{"compound": "Al4AsSb3", "space_group": "Pmm2", "method": "optB88-vdW", "remark": "doubtful", "hole mass (harmonic mean over directions) [m_e]": 0.177}
{"compound": "KRbTiF4Cl2", "space_group": "Cm, #8", "method": "mBEEF", "remark": "doubtful", "hole mass (harmonic mean over directions) [m_e]": 6.053}
{"compound": "CsYSeTe", "space_group": "R3m, #160", "method": "GGA-PBEsol", "remark": "doubtful", "hole mass (harmonic mean over directions) [m_e]": 0.423}
{"compound": "Sr2AuP", "space_group": "Fm-3m", "method": "SOGGA", "hole mass (harmonic mean over directions) [m_e]": 0.142, "shear modulus (Hill average) [GPa]": 32.06, "Young's modulus (Hill average) [GPa]": 79.78, "elastic constant C11 [GPa]": 109.0, "elastic constant C12 [GPa]": 23.49}
{"compound": "CaCd2Zn2Se5", "space_group": "R3m, #160", "method": "r²SCAN", "hole mass (harmonic mean over directions) [m_e]": 0.407}
{"compound": "MgCrO4", "space_group": "P21/c, #14", "method": "r²SCAN", "remark": "doubtful", "hole mass (harmonic mean over directions) [m_e]": 3.056}
{"compound": "Au2GaBS4", "space_group": "I-4, #82", "method": "r2SCAN+D4", "hole mass (harmonic mean over directions) [m_e]": 0.744}
{"compound": "ZnSiN2", "space_group": "R3m, #160", "method": "MS2", "hole mass (harmonic mean over directions) [m_e]": 0.586}